formula	space group	method	volume [Å³/atom]
AlLaO5Sr2	I4/mcm	r²SCAN	14
PuF4	Ccc2	r²SCAN	13
CaCu2Sn	R-3m	r²SCAN	21
Fe2O6Sb	P21	r²SCAN	11
Br6Cs2RbTl	Fm-3m	r²SCAN+rVV10	41
Ac3Bi2Sb	I4/mmm	r²SCAN	41
Co6Ni	R-3	r²SCAN	11
FO3V2	Imma	r²SCAN+U	10
MgN4Ta2Y	Pnnm	r²SCAN	11
B6Co2V	P6/mmm	r²SCAN	8
ordered Rb0.5K0.5CrSe	P4mm	r²SCAN	26
CsAuF6 (cesium hexafluoroaurate)	F-43m	r²SCAN	24